Computed values

| compound | theory | remark | result |
|---|---|---|---|
| Pt(001) on top of B-type pentoxide-type Nb<sub>2</sub>O<sub>5</sub>(100) | r2SCAN+rVV10 | - | interlayer distance at the interface 1.89 Å |
| cubic BaSnO<sub>3</sub>(100)/tetragonal BaSrTi<sub>2</sub>O<sub>6</sub>(110) [perovskite (100)] interface | r2SCAN+rVV10 | - | work of interfacial separation 2.70 J m⁻²; shortest film–substrate distance 1.99 Å; interface dipole Δ -3.23 eV |
| cubic InSb(100)/tetragonal TeO<sub>2</sub>(101) | r2SCAN+rVV10 with HSE06 band edges | - | hole barrier from InSb into TeO<sub>2</sub> 2.45 eV; electron barrier from TeO<sub>2</sub> into InSb -1.59 eV |
| tetragonal MoO<sub>2</sub>(100)/orthorhombic CaZrO<sub>3</sub>(001) interface | r2SCAN+rVV10 | this method failed a lab check: work of separation | work of interfacial separation 1.24 J m⁻² |
| cubic HfMo<sub>2</sub>(100)/cubic PtAl(100) interface | r2SCAN+rVV10 | - | work of interfacial separation 3.64 J m⁻²; shortest film–substrate distance 2.58 Å; contact potential V<sub>c</sub> -0.913 eV |
| tetragonal Zr<sub>2</sub>Si(101)/hexagonal BN(0001) interface | r2SCAN+rVV10 | - | shortest film–substrate distance 2.82 Å; interface dipole Δ 0.927 eV |
| Pnma YAlO3(100) on Pca21 ZrO2(100), fit 3 | r2SCAN+rVV10 | - | work of interfacial separation 2.31 J m⁻²; shortest film–substrate distance 1.84 Å; interface dipole Δ -0.884 eV |
| monolayer HfNBr stacked on monolayer BiOI | r2SCAN+rVV10 | - | interlayer adhesion energy 12.5 meV/Å^2; van der Waals gap 3.66 Å; interface dipole Δ 0.123 eV |